First-principles data

compound & symmetry & case & method & remark & cell spin magnetic moment [Bohr magnetons] & largest single-site spin moment (m_max) [Bohr magnetons] \\
\hline
In2AlAs3 & I-4m2 & neutral In vacancy, 30-atom cell & PBE+D3(BJ) & - & 1.026 & 0.168 \\
InAl₂P₃ & Imm2, orthorhombic & neutral P-site vacancy (next to 2 Al and 2 In), 30-atom supercell & revPBE & - & 1 & 0.059 \\
Sc2GaAlN4 & I-4 & Pb substituting for Sc (site 2 of 2), 10% Pb & DFT (PBE) & - & 0.926 & 0.163 \\
Sn3SiGe4 & P3m1 & Sb substituting for Ge (next to 1 Ge and 3 Si), 6.25% Sb & PBE0 & doubtful & 0.000 & 0.000 \\